We ran BEEF-vdW on rev-vdW-DF2 geometries on an ordered monolayer of the thiol C12H10S (R-SH → RS* + ½ H2, R = biphenyl-4-yl) on unmodified rhodium (111) (surface density 3.22 molecules per nm², 1 in each cell) (remark: not checked against measurements) and found that its ΔE_rxn per molecule (vs uncoated surface + gas, negative if favourable) is -1.95 eV and its Φ_bare is 5.37 eV. When an ordered monolayer of the thiol C6HF5S (R-SH → RS* + H*, R = pentafluorophenyl, H* on a surface anion) on wurtzite ZnO, clean (10-10) surface (surface density 2.39 molecules per nm², 2 in each cell) is calculated with optB88-vdW on rev-vdW-DF2 geometries (remark: not checked against measurements), the ΔE_rxn per molecule (vs uncoated surface + gas, negative if favourable) is -2.47 eV. When an ordered monolayer of the alkyne C10H18 (R-C≡CH → RCC* + ½ H2, R = octyl) on unmodified tantalum (110) (surface density 4.35 molecules per nm², 1 in each cell) is calculated with r2SCAN+rVV10 on rev-vdW-DF2 geometries (remark: not checked against measurements), the ΔE_rxn per molecule (vs uncoated surface + gas, negative if favourable) is -4.98 eV and the Φ_bare is 5.01 eV. When an ordered monolayer of the amine C10H6F17N (R-NH2 → RNH2*, R = 1H,1H,2H,2H-perfluorodecyl) on bare Pd(111) (3.05 molecules per nm², 1 per cell) is calculated with BEEF-vdW on rev-vdW-DF2 geometries (remark: not checked against measurements; r2SCAN+rVV10's magnetism here may be an artefact), the ΔE_rxn per molecule (vs uncoated surface + gas, negative if favourable) is -1.23 eV and the Φ_bare is 5.48 eV. When an ordered monolayer of the alcohol C12H26O (R-OH → RO* + H*, R = dodecyl, H* on a surface anion) on bare AlN(10-10) surface (surface density 2.59 molecules per nm², 2 in each cell) is calculated with optB88-vdW on rev-vdW-DF2 geometries (remark: not checked against measurements), the ΔE_rxn per molecule (vs uncoated surface + gas, negative if favourable) is -4.52 eV. We ran BEEF-vdW on rev-vdW-DF2 geometries on an ordered monolayer of the phosphonic acid C8H19O3P (R-PO(OH)2 → RPO3H* + H*, R = octyl, H* on a surface anion) on bare RuO2(110) surface (surface density 3.4 molecules per nm², 2 in each cell) (remark: not checked against measurements; r2SCAN+rVV10's magnetism here may be an artefact; without spin, though the layer may be magnetic) and found that its ΔE_rxn per molecule (vs uncoated surface + gas, negative if favourable) is -2.85 eV. When an ordered monolayer of the amine C8H19N (R-NH2 → RNH2*, R = octyl) on unmodified silver (111) (surface density 5.56 molecules per nm², 2 in each cell) is calculated with BEEF-vdW on rev-vdW-DF2 geometries (remark: not checked against measurements; not every molecule is bonded to the surface), the ΔE_rxn per molecule (vs uncoated surface + gas, negative if favourable) is -0.72 eV. When an ordered monolayer of the aminosilane C10H16F9NSi (O-H* + R-SiMe2(NMe2) → O-SiMe2R* + HNMe2, R = 1H,1H,2H,2H-perfluorohexyl) on hydroxylated α-quartz SiO2(0001) (9.7 geminal silanols/nm²) (surface density 3.25 molecules per nm², 2 in each cell) is calculated with BEEF-vdW on rev-vdW-DF2 geometries (remark: not checked against measurements), the ΔE_rxn per molecule (vs uncoated surface + gas, negative if favourable) is -0.05 eV. We ran rev-vdW-DF2 on an ordered monolayer of the carboxylic acid C12H24O2 (R-COOH → RCOO* + ½ H2, R = undecyl) on unmodified nickel (111) (surface density 5.5 molecules per nm², 2 in each cell) (remark: not checked against measurements) and found that its ΔE_rxn per molecule (vs uncoated surface + gas, negative if favourable) is -1.66 eV, its monolayer formation energy per unit area from the uncoated surface and the gas (negative if favourable) is -9.1 eV/nm² and its Φ_bare is 5.37 eV. When an ordered monolayer of the carboxylic acid C7H6O2 (R-COOH → RCOO* + ½ H2, R = phenyl) on unmodified niobium (110) (surface density 3.72 molecules per nm², 2 in each cell) is calculated with r2SCAN+rVV10 on rev-vdW-DF2 geometries (remark: not checked against measurements; a carboxylate has bent over, and binds through its carbon too), the ΔE_rxn per molecule (vs uncoated surface + gas, negative if favourable) is -3.76 eV. When an ordered monolayer of the amine C10H6F17N (R-NH2 → RNH2*, R = 1H,1H,2H,2H-perfluorodecyl) on bare rutile SnO2(110) (2.33 molecules per nm², 1 per cell) is calculated with BEEF-vdW on rev-vdW-DF2 geometries (remark: not checked against measurements; sensitive to the slab's thickness), the ΔE_rxn per molecule (vs uncoated surface + gas, negative if favourable) is -2.35 eV. When an ordered monolayer of the alcohol C12H26O (R-OH → RO* + ½ H2, R = dodecyl) on unmodified gold (111) (surface density 5.49 molecules per nm², 2 in each cell) is calculated with BEEF-vdW on rev-vdW-DF2 geometries (remark: not checked against measurements; without the herringbone reconstruction), the ΔE_rxn per molecule (vs uncoated surface + gas, negative if favourable) is 0.51 eV and the Φ_bare is 5.37 eV. When an ordered monolayer of the thiol C4H10S (R-SH → RS* + H*, R = butyl, H* on a surface anion) on bare tetragonal SrTiO3(001), TiO2-ended (surface density 3.3 molecules per nm², 1 in each cell) is calculated with BEEF-vdW on rev-vdW-DF2 geometries (remark: not checked against measurements), the ΔE_rxn per molecule (vs uncoated surface + gas, negative if favourable) is -1.03 eV. We ran optB88-vdW on rev-vdW-DF2 geometries on an ordered monolayer of the sulfonic acid C12H26O3S (R-SO3H → RSO3* + H*, R = dodecyl, H* on a surface anion) on bare GaN(10-10) (4.06 molecules per nm², 2 per cell) (remark: not checked against measurements) and found that its ΔE_rxn per molecule (vs uncoated surface + gas, negative if favourable) is -4.94 eV. When an ordered monolayer of the aminosilane C15H36N2Si (O-H* + R-SiMe2(NMe2) → O-SiMe2R* + HNMe2, R = 11-aminoundecyl) on surface-hydroxylated alpha-Al2O3(0001) with bridged OH groups at an areal density of 15.3 nm⁻² (surface density 2.04 molecules per nm², 2 in each cell) is calculated with BEEF-vdW on rev-vdW-DF2 geometries (remark: not checked against measurements), the ΔE_rxn per molecule (vs uncoated surface + gas, negative if favourable) is -0.68 eV. We ran r2SCAN+rVV10 on rev-vdW-DF2 geometries on an ordered monolayer of the phosphonic acid C11H26NO3P (R-PO(OH)2 → RPO3H* + ½ H2, R = 11-aminoundecyl) on unmodified iridium (111) (surface density 4.49 molecules per nm², 2 in each cell) (remark: not checked against measurements; a thicker slab probably binds a little more strongly) and found that its ΔE_rxn per molecule (vs uncoated surface + gas, negative if favourable) is -2.45 eV.